Compound, Space group, System, Theory, Remark, Result
orthorhombic Nb₃WTa₂, Amm2, -, PBEsol, -, lowest optical phonon frequency at Γ (imaginary shown as negative) 105.7 cm-1; e-ph coupling constant 0.785; electron mean free path (EMFP) at room temperature 4.179 nm
RbLiWO4, I-4, -, HSE06, -, calculated E_gap 6.54 eV
hexagonal InCl, P6₃/mmc, -, r2SCAN, -, lowest optical phonon frequency at Γ (imaginary shown as negative) -89.46 cm-1
rhombohedral B₃AlP₂As₂, R3m, -, r2SCAN, -, density of states within about 0.2 eV of the Fermi energy 0.112 states/eV per atom
monoclinic NiCoZr₂, P2₁/m, -1% (001) biaxial strain, EAM (force field), doubtful: it relaxed to a cell whose proportions differ from the given one's by over 8%, volume 15.9 A^3/atom
monoclinic IrN₂, P2₁/c, +2.4% uniaxial deformation along [010], r2SCAN, -, strain-induced change in total energy 12.71 meV/atom; uniaxial stress (tension positive) 17.95 GPa
hexagonal BiOF, P6₃mc, -, RPA@r²SCAN, -, ΔH_f -1.77 eV atom⁻¹
orthorhombic Ba₄SeS₂Te, Pmmm, -, PET-MAD-S 1.6 (machine-learned potential), -, volume 36.6 A^3/atom